lanthanum aluminium oxide (LaAlO3) in Imma, #74 by PBEsol → lattice parameter a 5.339 Å, unit-cell parameter b 7.539 Å, lattice constant c 5.362 Å, D_calc 6.583 g/cm³, average distance from each atom to its closest neighbor 2.010 Å, mean nearest-neighbour (NN) distance of aluminum for a coordination number of 6 1.899 Å; vs experimental value: LaAlO3 (pseudocubic perovskite, R-3c): density 6.51 g/cm³ (single crystal, 298 K)
hexagonal close-packed iridium by PBE → lattice parameter a 2.745 Å, lattice constant c 4.447 Å, D_calc 21.99 g/cm³, average distance from each atom to its closest neighbor 2.731 Å, closest atom–atom distance 2.731 Å; vs experimental value: Ir (fcc, Fm-3m): density 22.42 g/cm³ (293 K)